Calculated properties

Task: estimate the vdW-DF3-opt2 result for NiAs-type SnCu (space group P63/mmc).
Answer: density of states within about 0.4 eV of the Fermi energy 0.303 states/eV per atom

Q: What does WC give for Ti2PdSi2 (space group P4/mbm, no. 127)?
A: The density of states within about 0.4 eV of the Fermi energy is 0.594 states/eV per atom.

Q: What does r²SCAN+rVV10 give for zinc replacing aluminum (Zn_Al) in Ni5Al2Ge (space group C2/m, no. 12) (1 of 8 replaced) (remark: doubtful: the average over energy may be far from the value at the Fermi level itself, and can even change the other way)?
A: The density of states within about 0.4 eV of the Fermi energy is 0.570 states/eV per atom.

Q: What does TM give for Cs2TcF6 (space group P-3m1, no. 164)?
A: The density of states within about 0.4 eV of the Fermi energy is 0.932 states/eV per atom.